First-principles data

hydroxylated m-HfO₂(-111) with terminal and bridging OH coverages of 2.3 and 2.3 nm⁻², Zn atom (in HOZn; bonded to O, and to 2 O of the surface) of the adsorbed product of the step O-ZnEt* + H2O → O-Zn(OH)* + C2H6 (earlier: ZnEt2 binds at O-H and loses Et as C2H6), coverage 0.76 × 10¹⁴ cm⁻² by PBEsol ΔSCF on r2SCAN+rVV10 geometries (remark: not checked against measurements; the product may have lower forms) → ΔBE of Zn 2p3/2 vs. 2-fold C-coordinated Zn in gas-phase Zn(C2H5)2 -0.97 eV
wurtzite (B4) ZnO with a bare (10-10) surface, surface Zn atom (bonded to 3 O, and to O of the adsorbate; level with the adsorbate-free surface's top heavy atom) beside intact adsorbed MoO2Cl2, coverage 0.75 × 10¹⁴ cm⁻² by HSE06 ΔSCF on r2SCAN+rVV10 geometries (remark: its lab check passed, but had no case like this; partly dissociated, with a bond stretched by over 18%; at best metastable, as a reacted form is lower) → EB(Zn 2p3/2) − EB(substrate Zn 2p3/2) 0.22 eV
bare Cu2O(111), Zn atom (in C2H5Zn; bonded to C, and to 2 O and Cu of the surface) of reacted ZnEt2 (split into C2H5Zn (on Cu and O) and C2H5O (with O from the slab, with no bond to the surface)), coverage 0.81 per nm² by r2SCAN ΔSCF on r2SCAN+rVV10 geometries (remark: not checked against measurements; another termination may be more stable; the surface is metastable, as it has a lower form; includes a rearrangement of the slab; other products may be lower) → ΔBE of Zn 2p3/2 vs. 2-fold C-coordinated Zn in gas-phase Zn(C2H5)2 -1.43 eV, initial-state part of the Zn 2p3/2 shift (relative to Zn bonded to 2 C in gaseous ZnEt2) 0.29 eV, final-state (screening) part of the Zn 2p3/2 shift (relative to Zn bonded to 2 C in gaseous ZnEt2) -1.72 eV